1. 1T-platinum(IV) selenide (space group P3̄m1, no. 164), under an applied pressure of 1 GPa: r2SCAN density of states within about 0.2 eV of the Fermi level 0.195 states/eV per atom
2. TaNb4P5 (space group C2/m): r2SCAN energy of formation -0.7 eV/atom
3. hexagonal NiCoIn (space group P6₃/mmc, no. 194), under an applied pressure of 16 GPa: SCAN (remark: doubtful) net moment 0.5 μB/atom
4. rhombohedral Mn₂NiCdSb₂ (space group R3m, no. 160), -3% (101̄0) biaxial strain, out-of-plane dimension fixed: PBEsol theoretical band gap 0.0 eV
5. ZnIn2SiO6 (space group I4/m): MACE-MPA-0 (machine-learned potential) lowest optical phonon at the zone centre (negative if imaginary) -263.3 cm⁻¹
6. orthorhombic MnFePtNi (space group Pmm2, no. 25), (010) in-plane biaxial strain of +2%: PBE (remark: doubtful) volume 13 Å³/atom
7. monoclinic Al₂GeSiO₇ (space group Cm, no. 8): GW (G0W0 from PBE) theoretical smallest direct gap 6.218 eV
8. MnS (space group Cmc21), +1.5% uniaxial strain along [100]: LDA (remark: doubtful) mean electron mass 5.06 m_e